DFT results

Q: What does r2SCAN+rVV10 give for the reaction Si-O + HF → Si-F + H-O of one molecule with one Si-O bond in glassy phosphosilicate network of composition Si₃₂P₄O₇₄ with 0.125 P atoms per Si (one bond selected for low ETS, r = 1.6 Å, CN(attacked Si) = 4 O, CN(leaving O) = 2 Si, θ(Si–O–Si) = 147°) (remark: this method missed its lab check on reaction energies; the glass is a bond-switching model; the molecule splits at another bond first)?
A: The free energy of reaction (each gas at 1 bar, 25 °C) is 0.52 eV, the free energy of reaction (each gas at 1 bar, 400 °C) is 1.11 eV and the free energy of reaction (each gas at 1 bar, 900 °C) is 1.87 eV.

Q: What does DFT-r2SCAN give for the 13 non-hydroxyl O atoms (those within 4 Å of the defect) at interstitial H (charge -1; as a hydroxyl; nearest metals In at 2.6 Å, In at 2.7 Å, In at 2.8 Å, In at 2.9 Å and In at 2.9 Å) in am-In₂O₃ (remark: not checked against measurements; a learned potential made the glass; it may ionize in a larger cell; metals trap two of the electrons, and in HSE06 such forms are almost never as stable as charge +1; includes a lasting rearrangement of the glass; without the cell's charged background, about 0.2 eV higher per unit of positive charge)?
A: The mean initial-state O 1s binding-energy shift (relative to the same atoms without the defect) is 0.00 eV.

Task: estimate the ωB97M-V//ωB97X-D3(BJ) result for gaseous Ir(acac)2 (name: bis(acetylacetonato)iridium).
Answer: Ir 5d share of the extra electron's orbital in the relaxed anion 88 %, O 2p share of the extra electron's orbital in the relaxed anion 7 %, C 2p share of the extra electron's orbital in the relaxed anion 4 % and root-mean-square radius of the extra electron's orbital in the relaxed anion 1.4 Å

Q: What does HSE06 (relaxed in HSE06) give for one F atom replacing one O atom in amorphous In-Ga-Zn oxide (In:Ga:Zn atomic ratio 3:1:1) (O site, d(In–O) = 2.09, 2.12, 2.15 Å in the defect-free cell, EF = E_CBM, chemical potentials from ½F₂ and ½O₂) (remark: a learned potential made the glass; not checked against measurements; one site in one model)?
A: The formation energy (charge +1) is -1.66 eV.

Q: What does ωB97M-V/SMD//B3LYP-D4 give for the breaking of the Sc-O bond in a cluster model of Sc₂O₃, ScF₂(H₂O)-OSc(OH)₂(H₂O), by HF with H₃O⁺ participation in the aqueous phase (route starting with metal binding of the new group, in 1 M pre-associated etchant with 3 extra explicit solvent waters) (remark: this method missed its lab check; the metal has fewer neighbors than in many solids, so may react far more easily than its film; the metal may hold too few waters; ωB97M-V's barriers on metals are below measured ones; forms with a further bridge, which can be much lower, were left out)?
A: The Gibbs energy barrier at 25 °C (largest rise from the reactants or any minimum reached first) is 51.0 kJ/mol and the log10 of the Eyring rate per bond in s⁻¹ (25 °C, 1 mol/L of preassociated etchant) is 3.9.

Task: estimate the harmonic transition-state theory on r2SCAN+rVV10//rev-vdW-DF2 result for CH₃C* -> CH₂C* + H* on IrSi(011) with Si termination, in the b < a < c setting (remark: the same calculation in rev-vdW-DF2 missed its lab check on barriers).
Answer: log10 of the forward rate constant in s⁻¹ (200 °C) 7.2, log10 of the forward rate constant in s⁻¹ (300 °C) 8.0, log10 of the forward rate constant in s⁻¹ (400 °C) 8.6 and log10 of the backward rate constant in s⁻¹ (300 °C, per site at unit coverages) 6.8

Task: estimate the LAK + Landauer transport result for the twin boundary in MoP (WC-type, twin plane (101̄3)) (remark: the same calculation in r2SCAN missed its lab check on pure metals' clean boundaries).
Answer: specific resistance 1.58 fΩ m², mean electron reflection probability 53.0 % and Landauer conductance per area 0.3358 ×10¹⁵ S/m²

Task: estimate the DFT-PBEsol result for rhombohedral Ga₃Au₆Sr₂ (R3̄c) (structure optimized with r2SCAN).
Answer: ballistic conductance per area (across the (0001) plane) 0.286 ×10¹⁵ S/m², ballistic conductance per area (across the (10-10) plane) 0.311 ×10¹⁵ S/m², ballistic conductance per area (across the (11-20) plane) 0.312 ×10¹⁵ S/m² and ballistic conductance per area (across the (10-11) plane) 0.315 ×10¹⁵ S/m²

Task: estimate the HSE06+rVV10 on r2SCAN+rVV10 geometries result for Al single atom on free-standing 1L 1T-PtSe₂ with one V_Pt (remark: the same calculation in r2SCAN+rVV10 missed its lab check).
Answer: energy relative to the free atom (at the transition state for passing through) -2.47 eV and energy relative to an adatom on the pristine sheet (at the transition state for passing through) -0.65 eV

Task: estimate the PBEsol ΔSCF on r2SCAN geometries result for interstitial N in alpha-Al2O3 (R-3c) (charge +3, atom: Al with 6 O at 1.82 to 2.17 Å and 1 N at 2.19 Å, 2.2 Å from the defect) (remark: such values missed their lab check, which had only other elements; metastable, as the same atoms form a lower defect).
Answer: core-level Al 2p binding-energy shift (relative to the perfect crystal) 1.48 eV

Q: What does ωB97M-V/SMD//B3LYP-D4 with 12 explicit outer waters give for the aqueous equilibrium [Hf(H2O)8]⁴⁺ + Cl⁻ ⇌ [HfCl(H2O)7]³⁺ + H2O (remark: this method missed its lab check; the method's mean absolute error on like measurements is 1.8 log units)?
A: The log10 of the binding constant at 25 °C is -6.3 and the standard Gibbs energy of reaction at 25 °C is 36.2 kJ/mol.

Q: What does HISS give for an O vacancy near the interface of amorphous SiO2 on monolayer MoS2 (2.5 Å into the amorphous SiO2 from interface 1, total charge 0, reaction: Si-Si + H2 → Si-H + H-Si) (remark: one path at one site in one model; an end point may not be fully relaxed; not checked against measurements)?
A: The forward barrier is 2.11 eV, the reverse barrier is 3.77 eV and the reaction energy (final less initial state) is -1.66 eV.

Q: What does rev-vdW-DF2 give for an ordered monolayer of the carboxylic acid C12H24O2 (R-COOH → RCOO* + ½ H2, R = undecyl) on bare Co(0001) (5.44 molecules per nm², 2 per cell) (remark: this kind of calculation missed its lab check)?
A: The monolayer thickness (from the uncoated surface's top atom to the molecules', not counting H) is 15.8 Å.

Q: What does RPBE + transition-state theory with a kT/h prefactor give for a (Ga2Al)≡N• dangling bond near the SiO₂/polar Al₀.₂₅Ga₀.₇₅N interfaces (0.8 Å into the Al0.25Ga0.75N from interface 2, the N face, (000-1), of Al0.25Ga0.75N against SiO2, total charge 0, reaction: N• + H2 → N-H + H) (remark: one path at one site in one model; not checked against measurements)?
A: The log10 of the zero-point-corrected reverse rate per second (at 125 °C) is 5.4 and the log10 of the zero-point-corrected reverse rate per second (at 400 °C) is 8.7.

Task: estimate the PBE0-D3(BJ)//ωB97X-D3(BJ) result for the gas-phase dissociation IrCp(CO)(PH3) → Ir(CO)(PH3) + Cp (remark: not checked against measurements).
Answer: bond dissociation energy at 0 K 3.89 eV

Task: estimate the r2SCAN + harmonic transition-state theory result for interstitial H diffusion in cubic titanium nitride (TiN) (Fm3̄m) (without tunneling correction) (remark: not checked against measurements).
Answer: ratio of deuterium's diffusivity to hydrogen's (100 °C) 0.65, ratio of deuterium's diffusivity to hydrogen's (400 °C) 0.71 and ratio of deuterium's diffusivity to hydrogen's (800 °C) 0.70

Q: What does DFT-HSE06 give for C_N in c-boron nitride (charge 0, spin 1/2, about C3v symmetry, nucleus: N with 4 B at 1.56 to 1.59 Å, 2.5 Å from the atom with the most spin, mean of 3 alike)?
A: The isotropic ¹⁴N hyperfine coupling a is 6.72 MHz, the axial ¹⁴N hyperfine coupling b (A∥ = a + 2b) is 3.21 MHz, the quadrupole coupling eQVzz/h of ¹⁴N is 0.31 MHz, the field-gradient asymmetry η is 0.14, the net spin on the atom (in its Voronoi cell) is 0.051 electrons and the net s spin on the atom (in its PAW sphere) is 0.003 electrons.

Q: What does r2SCAN+rVV10 on rev-vdW-DF2 geometries give for an ordered monolayer of the thiol C10H5F17S (R-SH → RS* + ½ H2, R = 1H,1H,2H,2H-perfluorodecyl) on clean Au(111) single-crystal surface (surface density 3.43 molecules per nm², 1 in each cell) (remark: this kind of calculation missed its lab check; without the metal adatoms that real thiolates bind; such changes were mostly too negative; without the herringbone reconstruction)?
A: The change in work function on coating is -0.03 eV.

Q: What does PBEsol (partly with r2SCAN force constants) + T-matrix and Boltzmann transport give for Si_P in cubic gallium phosphide (q = -1, n_def = 1 × 10²⁰ cm⁻³, no scattering by free carriers) (remark: the same calculation in r2SCAN missed its lab check on dopants that give free carriers; the defect's scattering is probably a little low)?
A: The lattice thermal conductivity at 200 K is 127 W/(m K), the lattice thermal conductivity at 400 K is 56.9 W/(m K) and the lattice thermal conductivity at 600 K is 34.7 W/(m K).

Q: What does HSE06 (partly with r2SCAN force constants) + T-matrix and Boltzmann transport give for Si on Zn's site in wurtzite ZnO (P63mc) (charge +2, no free-carrier scattering, 1e20 defects/cm³) (remark: the same calculation in r2SCAN missed its lab check on dopants that give free carriers; the longest shear waves are probably too slow)?
A: The mean phonon-defect scattering rate from the mass change alone (0.5 THz) is 0.0035 ns⁻¹ and the mean phonon-defect scattering rate from the mass change alone (1 THz) is 0.050 ns⁻¹.

Task: estimate the PBE0-D3(BJ)//ωB97M-V result for the gas-phase reaction W(OtBu)6 → W(OH)(OtBu)5 + Me2C=CH2 (remark: not checked against measurements).
Answer: activation enthalpy at 298 K (one step) 189.8 kJ/mol

Task: estimate the HSE06 ΔSCF result for an O atom (bonded to 2 Si at 1.61 to 1.63 Å with an angle of 144°; 3.9 Å from the defect's centre; 1.8 Å into the amorphous SiO2 from the interface) at a Si dangling bond (backed by three Si, a model of the Pb1 centre) with N in place of the Si (charge 0; 1.2 Å into the Si from the interface) in a stack of SiO₂ on (001) silicon (remark: atoms' shifts narrowly missed their lab check; one small model of the interface).
Answer: core-level O 1s binding-energy shift (relative to the same atom without the defect) -0.05 eV

Task: estimate the PBE0-D3(BJ) result for gaseous Ga(hfac) (hfac: hexafluoroacetylacetonato).
Answer: dipole moment 0.72 D, HOMO energy -7.71 eV, calculated HOMO-LUMO gap 4.80 eV, zero-point energy 174.9 kJ/mol, standard entropy at 298 K 484 J/(mol K) and harmonic wavenumber of the strongest infrared band 1239 cm-1

Q: What does scalar-relativistic r2SCAN give for the Ni + Hg system (two neutral atoms in free space) (lowest electronic state identified)?
A: The energy of the next electron configuration found above the lowest (2 Å apart) is 0.11 eV, the energy of the next electron configuration found above the lowest (2.2 Å apart) is 0.14 eV and the energy of the next electron configuration found above the lowest (2.4 Å apart) is 0.13 eV.

Task: estimate the r2SCAN + dilute-defect thermodynamics with r2SCAN vibrations result for V_Si in orthorhombic Rh₂Si (Pnma) (remark: this method missed its lab check on diffusion in compounds).
Answer: log10 of the equilibrium concentration per lattice site at 400 °C (stoichiometric crystal) -11.1, log10 of the equilibrium concentration per lattice site at 400 °C (0.2 at.% excess Rh) -5.8 and log10 of the equilibrium concentration per lattice site at 400 °C (0.2 at.% excess Si) -21.4

Task: estimate the DFT-HSE06 result for a V_O-Si_Hf pair in monoclinic hafnium oxide (charge +1, spin 1/2, on the O site with 3 Hf at a mean 2.08 Å, about C1 symmetry, nucleus: O with 3 Hf at 2.04 to 2.11 Å, 3.53 Å from the atom with the most spin) (remark: this charge is never the stable one).
Answer: net p spin on the atom (in its PAW sphere) 0.017 electrons

Task: estimate the optB88-vdW//rev-vdW-DF2 result for the reaction Ti(C₆H₆)₂(g) + 2/3 Si₃H₈(g) → TiSi₂(s) + 2 C₆H₆(g) + 8/3 H₂(g), per Ti(C₆H₆)₂ consumed (remark: this method missed its lab check, putting depositions too far uphill).
Answer: electronic reaction energy -1.78 eV, reaction free energy with each gas at 1 bar (200 °C) -3.39 eV, reaction free energy with each gas at 1 bar (300 °C) -3.70 eV and reaction free energy with each gas at 1 bar (400 °C) -4.02 eV

Q: What does CCSD(T)//ωB97X-D3(BJ) give for the F-loss channel forming SnF₂Cl⁻ in DEA to gaseous SnF₃Cl (remark: not checked against measurements)?
A: The thermochemical threshold energy at 0 K is 0.54 eV.

Task: estimate the optB88-vdW//rev-vdW-DF2 result for the formation of TiI₃* and CH₃C(CH₂)CH₃* from Ti(CH₃C(CH₂)CH₃)I3* on the Al-terminated (110) facet of γ-phase TiAl (remark: the same calculation in rev-vdW-DF2 missed its lab check; only an estimate, as no saddle converged).
Answer: activation barrier from the adsorbed reactant 0.21 eV

Q: What does ωB97M(2)//PBE0-D3(BJ) give for the gas-phase reaction As(SH)3 → As(SH)2 + SH (remark: not checked against measurements)?
A: The bond dissociation enthalpy at 298 K is 243.3 kJ/mol.

Task: estimate the optB88-vdW//rev-vdW-DF2 result for N₂H₄ adsorbed on the Mo(110) surface precovered with 5.3 × 10^14 Cl atoms/cm² (1.12 nm² surface supercell) (remark: the same calculation in rev-vdW-DF2 missed its lab check on clean surfaces).
Answer: adsorption energy (negative if bound) -1.38 eV and change in adsorption energy from the clean surface (positive if weaker) 0.33 eV

Task: estimate the scalar-relativistic ωB97M-V result for an isolated pair of neutral Ar and W atoms (lowest electronic state found, head-on collision, by centre-of-mass energy) (remark: not checked against measurements).
Answer: distance of closest approach (at 300 eV) 0.837 Å, distance of closest approach (at 1000 eV) 0.598 Å and distance of closest approach (at 3000 eV) 0.424 Å